According to HSE06-D3(BJ)//r2SCAN+rVV10, HfCl4 adsorbed on a full inhibitor layer of aniline (bound by aniline → C6H6N* + H*; 1.4 per nm²), less one molecule per cell, on dried amorphous SiO2, with strained, exposed Si and 1.4 free OH per nm² (1.45 nm² cell) (remark: not checked against measurements; one patch of a glass that a learned potential made; the slab has a lower form) has a non-dissociative adsorption energy (negative if bound) of -1.51 eV.